{"formula": "hexagonal Ir2GaSn", "sg": "P-6m2", "xc": "PBE", "average Fermi velocity [10⁵ m/s]": 5.282}
{"formula": "Ga5P2As2Sb", "sg": "Imm2", "xc": "PBEsol", "conduction-band effective mass [m_e]": 0.05}
{"formula": "hexagonal CdGeSe2", "sg": "P-6m2", "xc": "r²SCAN+rVV10", "remark": "doubtful: it includes the strain energy of another functional's geometry", "E_f [eV per atom]": -0.15}
{"formula": "orthorhombic In3PSb2", "sg": "Imm2", "xc": "PET-OMat-S (machine-learned potential)", "mean atomic volume [Å3/atom]": 32.9}
{"formula": "tetragonal RuCoSi4", "sg": "P4/mmm", "case": "under 4 GPa pressure", "xc": "PBE", "length of lattice vector a [Å]": 3.706, "unit-cell edge length c [Å]": 5.940, "crystal density [g/cm3]": 5.542, "average nearest-neighbor distance ⟨dNN⟩ [Å]": 2.319, "distance from ruthenium to the closest atom in its first coordination shell [Å]": 2.464, "distance from Ru to its farthest first-shell neighbor [Å]": 2.464}
{"formula": "tetragonal LaYAl2O6", "sg": "I-42m", "case": "-1.5% (001) biaxial strain", "xc": "r2SCAN", "lattice strain perpendicular to the (001) planes [%]": 1.157}
{"formula": "monoclinic Cd6SSe5", "sg": "Cm", "xc": "PBE", "mean atomic volume [Å3/atom]": 29.2}
{"formula": "AgCu3Ni2Sn2", "sg": "Amm2", "case": "+3% biaxial strain in the (010) plane, other dimensions held", "xc": "optB86b-vdW", "theoretical energy gap [eV]": 0.00}
{"formula": "orthorhombic InAlAsSb", "sg": "Pmm2", "case": "+1% (001) biaxial strain", "xc": "PBEsol", "E(ε) − E(0) [meV per atom]": 1.336, "average in-plane normal stress (+ tensile, − compressive) [GPa]": 0.727}
{"formula": "Sn2GeSe6", "case": "sheet", "xc": "PBE", "remark": "without LO-TO splitting", "highest optical phonon frequency at Γ [1/cm]": 265}
{"formula": "orthorhombic BaYCr3O7", "sg": "Cmm2", "xc": "PBE+U", "maximum spin magnetic moment on a single atom [Bohr magnetons]": 2.960}
{"formula": "trigonal TiMo3N4", "sg": "P-3m1", "case": "+1% (0001) biaxial strain", "xc": "SevenNet-l3i5 (machine-learned potential)", "mean atomic volume [Å3/atom]": 10.3}